Simulation summary

1. gas-phase abstraction Si(CH3)3(N(CH3)2) + Br → Si(CH3)3(N(CH2)(CH3)) + HBr: ωB97X-D3(BJ) Br-H distance (new bond in the second product) 1.42 Å, Br-H Mayer bond order (new bond in the second product) 0.99, Hirshfeld charge on the Br in the second product -0.10 e
2. the transition state of the gas-phase oxidative addition Ru(cymene) + HBr → RuH(cymene)Br, singlet path; cymene: p-cymene: ωB97X-D3(BJ) (remark: spin-contaminated) Br-H distance (breaking bond) 1.44 Å, Br-H Mayer bond order (breaking bond) 0.91, Ru-Br distance (forming bond) 2.60 Å, Ru-Br Mayer bond order (forming bond) 0.40, Ru-H distance (forming bond) 2.62 Å, Ru-H Mayer bond order (forming bond) 0.05